Calculated properties

crystal; symmetry; case; functional; result
AgPO3 (silver metaphosphate); #14; fluorine dopant on an oxygen site (F_O), 4e position (0.38, 0.73, 0.06), grown under conditions most conducive to this defect; r²SCAN with HSE06 band edges; "defect formation energy at the valence band maximum (q = +1) -0.88 eV; defect formation energy at the valence band maximum (q = -1) 4.79 eV"
Cs; Im-3m; (211) surface, ending in Cs over Cs; DFT (r2SCAN); surface formation energy 0.08 J/m^2
Zr3CN2(0001) surface; #164; top layer N, then Zr; DFT (r2SCAN); electron work function 6.37 eV
Cr2IrB2(221) surface; #58; top layer Cr2B2, then Ir; DFT (r2SCAN); isotropic part of the surface stress tensor (positive for tension) 2.3 N/m